Computed values

intermetallic V2Pt3 (space group Cmcm, #63) / r2SCAN+D4 / formation energy: -0.60 eV/atom